Simulation summary

| formula | case | functional | sum of Hf atomic spin populations [electrons] | sum of O atomic spin populations [electrons] | sum of Sn atomic spin populations [electrons] | sum of W atomic spin populations [electrons] |
|---|---|---|---|---|---|---|
| monoclinic hafnium oxide | defect pair of a substitutional Sn impurity at the Hf site and a substitutional W impurity at the Hf site, q = +1, S = 1/2, approximately C1 symmetry | r2SCAN on HSE06 geometries | 0.04 | 0.22 | 0.00 | 0.73 |